DD-PBE0 on HSE06 geometries run on sapphire (Al₂O₃), point defect Rhᵢ, charge +1, spin 1, about S6 symmetry, nucleus: Al with 6 O at 1.82 to 2.09 Å and 1 Rh at 2.24 Å, 2.24 Å from the atom with the most spin, mean of 2 alike (remark: the isotropic part lacks core polarization) finished: isotropic component of the aluminum-27 hyperfine interaction = -16.9 MHz, b(²⁷Al) = (A∥ − A_iso)/2 = 0.71 MHz
PBEsol on HSE06 geometries run on wurtzite AlN, Zn_Al–Zn_Al, charge -1, spin 1/2, about Cs symmetry, nucleus: Al with 4 N at 1.86 to 1.90 Å, 1.86 Å from the atom with the most spin, mean of 2 alike (remark: the isotropic part lacks core polarization) finished: isotropic component of the aluminum-27 hyperfine interaction = -15.2 MHz, b(²⁷Al) = (A∥ − A_iso)/2 = 0.41 MHz